Computed values

Formula; Symmetry; System; Method; Remark; Result
an adatom of Mo on free-standing monolayer 2H-WSe2; -; -; HSE06; "the same atoms are lower as another defect; not checked against measurements"; binding energy of the free neutral atom to the sheet (positive if bound) 0.33 eV
surface reaction SiI2N(C(CH3)(NCH3))(CH3)(ads) → SiIN(C(CH3)(NCH3))(CH3)(ads) + I(ads) on IrSi(011) with Si termination (lattice parameters b < a < c); -; -; r²SCAN+rVV10//rev-vdW-DF2; not checked against measurements; reaction energy (each species adsorbed separately) -0.93 eV
clean Cu(111) surface; -; "Br atom (in BBr2; bonded to B) of reacted BBr3 (split into BBr2 (on Cu) and Br (on Cu)), coverage 1.14 per nm²"; RPBE ΔSCF on r²SCAN+rVV10 geometries; "its lab check passed, but had no case like this; other products may be lower"; core-level Br 3d5/2 binding energy (from the Fermi level, calibrated to one measured line) 69.29 eV
hydrogenated amorphous silicon carbonitride (SiCN:H) with 39% H (modelled as Si36N22C28H54); -; reaction Si-CH3 + H2 → Si-H + CH4 of one molecule with one Si-CH3 bond, at one 1.87 Å bond picked as typical, with the attacked Si bonded to 2 N and 2 C, and the leaving C to 3 H and 1 Si at angles of 107°, 111° and 115° to the bond; transition-state theory on r²SCAN+rVV10; "not checked against measurements; the glass is a bond-switching model; other bonds change too; no tunnelling or back reaction"; "log10 of the prefactor in s⁻¹ (including the zero-point term, 25 °C) 11.7; log10 of the rate constant in s⁻¹ (once the molecule is beside the bond, 400 °C) -10.2; log10 of the rate per bond in s⁻¹ (in equilibrium with the gas at 1 bar, 400 °C) -14.4; log10 of the prefactor in s⁻¹ (including the zero-point term, 400 °C) 11.6; log10 of the rate constant in s⁻¹ (once the molecule is beside the bond, 900 °C) -1.1; log10 of the rate per bond in s⁻¹ (in equilibrium with the gas at 1 bar, 900 °C) -5.2"
the reaction CH3C(C)CH3* → CH3C(C)CH2* + H* on Al/Co-terminated CoAl(110); -; -; optB88-vdW//rev-vdW-DF2; the same calculation in rev-vdW-DF2 missed its lab check; activation barrier from the adsorbed reactant 1.07 eV
AlN (wurtzite), Sc content 8.33% of cation sites; -; (0001) film at +3% biaxial strain, one quasi-random Al44Sc4N48 cell, single domain; r²SCAN+rVV10; -; "clamped-ion piezoelectric constant e33 -0.28 C/m²; internal-strain part of the piezoelectric constant e33 2.78 C/m²; clamped-ion elastic constant C33 389 GPa"
adsorbed N2O on Ru(0001); -; -; rev-vdW-DF2; "this method missed its lab check; some starts fell apart, so it may be short-lived"; "adsorption energy (negative if bound) -1.25 eV; formation energy (against NH3(g), H2O(g) and H2(g)) 3.14 eV"
amorphous indium gallium oxide with an atomic In:Ga ratio of 2:1; -; O atom (bonded to 3 In and 1 Ga at 1.88 to 2.35 Å) (the lower in coupling of 2 such), defect-free, quenched sample 2; r²SCAN with semicore states; "such values missed their lab check; a learned potential made the glass"; quadrupole coupling C_Q of ¹⁷O -1.66 MHz
alpha-quartz silica; P3221, no. 154; P incorporated on the Si sublattice adjacent to Mg incorporated on the Si sublattice, charge 0, spin 1/2, about C1 symmetry, nucleus: O with 2 Si at 1.60 to 1.62 Å, 2.57 Å from the atom with the most spin; HSE06; HSE06, which gave the structure, may spread the hole too far; net p spin on the atom (in its PAW sphere) 0.049 electrons
wurtzite Al0.67Sc0.33N with B on 8.33% of the cation sites; -; (0001) film at +3% biaxial strain, one quasi-random Al28Sc16B4N48 cell; r²SCAN+rVV10; -; "volume per cation site 22.80 Å³; c/a ratio 1.410; mean internal parameter u 0.4212; mean in-plane stress (positive if tensile) 7.6 GPa"
bare alpha-Al2O3 (0001); -; "surface Al atom (bonded to 5 O; 0.7 Å below the adsorbate-free surface's top heavy atom) beside intact adsorbed MgCp2, coverage 0.73 per nm²"; PBEsol ΔSCF on r²SCAN+rVV10 geometries; "its lab check passed, but had no case like this; partly dissociated, with a bond stretched by over 18%; its calibration, in a metal, may not carry over"; core-level Al 2p3/2 binding energy (from the vacuum level of the adsorbate-free surface, calibrated to one measured line) 78.34 eV
reaction Al(CH3)2(Cp)* → Al(CH3)2* + (Cp)* on Al/Ir-terminated IrAl(110); -; -; rev-vdW-DF2; this method missed its lab check; "activation barrier from the adsorbed reactant 0.57 eV; energy of the transition state relative to the gas-phase reactant -2.50 eV"
antiphase boundary on (0 0 1) with displacement vector 1/2[1 0 0] in fluorite AuAl2; -; -; LAK + Landauer transport; the same calculation in r2SCAN missed its lab check on pure metals' clean boundaries; "specific resistance 0.607 fΩ m²; mean electron reflection probability 30.8 %; Landauer conductance per area 0.5078 ×10¹⁵ S/m²"
β-ZrF4(-111); -; ligand transfer F* + HCl → Cl* + HF, which hands Cl to a top Zr atom (originally bonded to 6 F), 1.80 nm² cell; RPBE//r²SCAN+rVV10; not checked against measurements; "adsorption energy before reaction (negative if bound) 0.11 eV; reaction energy (from the separated reactants to the separated products) 0.35 eV; reaction energy (from the separated reactants to the adsorbed products, before desorption) 0.54 eV; desorption energy of the gaseous product -0.18 eV"
short-circuited Ru(0001)/Hf0.5Zr0.5O2(111)/Ru(0001) capacitor with a polar Pca2_1 film; -; 10 cation planes thick, ordered alloy, hcp Ru strained to fit the film, abrupt single-domain model, polarization counted from cubic fluorite; TASK on r²SCAN+rVV10 geometries; not checked against measurements; out-of-plane electric field in the film (negative if it opposes the polarization) 1.0 MV/cm
180° domain wall on (010) in polar orthorhombic (Pca21) HfO2; -; with the tetragonal pattern reversed and the polar layers shifted by half a cell, strained across the polar axis by 0% along a and +1.5% along b; PBEsol; not checked against measurements; change in polarization across the wall (with oxygen staying in its cation tetrahedron) 104.4 μC/cm²